Computed values

r²SCAN+D4 run on AcAsS [P4mm] finished: magnetic moment per atom = 0.00 Bohr magnetons per atom
r2SCAN meta-GGA run on PbSnS2 [R-3m] finished: magnetic moment per atom = 0.00 Bohr magnetons per atom
r2SCAN meta-GGA run on KNaRhH5 [Amm2] finished: magnetic moment per atom = 0.00 Bohr magnetons per atom
r²SCAN+rVV10 run on Cs2K7O3I3 [Cmmm] finished: magnetic moment per atom = 0.00 Bohr magnetons per atom